First-principles data

According to HSE06, ZrTiAs (zirconium titanium arsenide) (I4/mmm, no. 139) (structure optimized with r2SCAN) has an areal ballistic conductance for transport normal to the (001) plane of 0.232 ×10¹⁵ S/m², an areal ballistic conductance for transport normal to the (100) plane of 0.564 ×10¹⁵ S/m², an areal ballistic conductance for transport normal to the (110) plane of 0.498 ×10¹⁵ S/m², an areal ballistic conductance for transport normal to the (101) plane of 0.551 ×10¹⁵ S/m² and an areal ballistic conductance for transport normal to the (111) plane of 0.495 ×10¹⁵ S/m².
At the r²SCAN + SOC level, ZrNi4Zn (F-43m) (r2SCAN structure) shows an areal ballistic conductance for transport normal to the (001) plane of 0.433 ×10¹⁵ S/m², an areal ballistic conductance for transport normal to the (110) plane of 0.446 ×10¹⁵ S/m² and an areal ballistic conductance for transport normal to the (111) plane of 0.452 ×10¹⁵ S/m².
At the r2SCAN level, CuPtAsS2 (Cmc21, no. 36) (r²SCAN geometry, a < c < b setting) (remark: its Fermi surface is small, so slight doping could change this greatly; it has a gap, or nearly one, in some functional, so may be no metal) shows an areal ballistic conductance for transport normal to the (111) plane of 0.0204 ×10¹⁵ S/m².
At the HSE06 level, hcp ruthenium (P63/mmc, no. 194) (structure optimized with r2SCAN) shows an areal ballistic conductance for transport normal to the (0001) plane of 1.68 ×10¹⁵ S/m², an areal ballistic conductance for transport normal to the (10-10) plane of 1.40 ×10¹⁵ S/m², an areal ballistic conductance for transport normal to the (11-20) plane of 1.45 ×10¹⁵ S/m² and an areal ballistic conductance for transport normal to the (10-11) plane of 1.60 ×10¹⁵ S/m².
According to r²SCAN + SOC, La3Ta2N6 (lanthanum tantalum nitride) (I4/mmm, no. 139) (structure optimized with r2SCAN) has an areal ballistic conductance for transport normal to the (001) plane of 0.0260 ×10¹⁵ S/m², an areal ballistic conductance for transport normal to the (100) plane of 0.236 ×10¹⁵ S/m², an areal ballistic conductance for transport normal to the (110) plane of 0.251 ×10¹⁵ S/m², an areal ballistic conductance for transport normal to the (101) plane of 0.231 ×10¹⁵ S/m² and an areal ballistic conductance for transport normal to the (111) plane of 0.249 ×10¹⁵ S/m².
According to PBEsol, SrCu2As2 (strontium copper arsenide) (I4/mmm, no. 139) (structure optimized with r2SCAN) has an areal ballistic conductance for transport normal to the (001) plane of 0.426 ×10¹⁵ S/m², an areal ballistic conductance for transport normal to the (100) plane of 0.464 ×10¹⁵ S/m², an areal ballistic conductance for transport normal to the (110) plane of 0.466 ×10¹⁵ S/m², an areal ballistic conductance for transport normal to the (101) plane of 0.457 ×10¹⁵ S/m² and an areal ballistic conductance for transport normal to the (111) plane of 0.467 ×10¹⁵ S/m².
At the HSE06 level, C15 LaNi2 (Fd-3m) (r2SCAN structure) shows an areal ballistic conductance for transport normal to the (001) plane of 0.433 ×10¹⁵ S/m², an areal ballistic conductance for transport normal to the (110) plane of 0.480 ×10¹⁵ S/m² and an areal ballistic conductance for transport normal to the (111) plane of 0.499 ×10¹⁵ S/m².
At the HSE06 level, the Ba-Pt-In compound BaPtIn2 (Cmcm, no. 63) (r²SCAN geometry, a < c < b setting) shows an areal ballistic conductance for transport normal to the (111) plane of 0.334 ×10¹⁵ S/m².